IrRh₂Pt (P4/mmm), manganese substitutional on rhodium, 1 in 16 | HISS (remark: doubtful) | net spin moment of the cell 2.341 μB
Ir2MnTe6 (C2/m), (010) surface, 4.0 Å film | DFT (PBEsol) | surface energy 0.78 J/m²